Computed values

1. TiTa2Mo6 (space group P-31m, #162): GGA-PBEsol formation energy -0.12 eV per atom
2. Mg5Rh6Si (space group Cmmm, #65): SOGGA (remark: doubtful: it includes the strain energy of another functional's geometry) formation energy -0.54 eV per atom